| Compound | Symmetry | Functional | Bulk elastic modulus [GPa] |
|---|---|---|---|
| Pb3MgS4 | Cmmm | MACE-MPA-0 (machine-learned potential) | 53 |